1. Hf16O48OsZn15 (P1): DFT-r2SCAN magnetic moment 0.0 μB/atom
2. Li32Hf16AsN31 (P3m1): DFT-r2SCAN magnetic moment 0.0 μB/atom